[r2SCAN] anti-Ruddlesden–Popper Ca4As2O (I4/mmm, tetragonal): nearest-neighbour bond length d(Ca–O) = 2.27 angstrom, nearest-neighbour bond length d(Ca–As) = 2.95 angstrom
[r2SCAN] Cs2K4Zn2O5 (C2/m, monoclinic): nearest-neighbour bond length d(Zn–O) = 1.87 angstrom, nearest-neighbour bond length d(K–O) = 2.61 angstrom, nearest-neighbour bond length d(Cs–O) = 3.07 angstrom